Computed values

K₂AuBrCl₃ (#38) by GGA-PBEsol -> formation energy from the elements -1.3 eV/atom
Sc₄GeO₈ (#12), with the lattice vectors of Ga₄GeO₈ by r²SCAN (remark: without LO-TO splitting) -> highest Γ-point phonon frequency 805 cm-1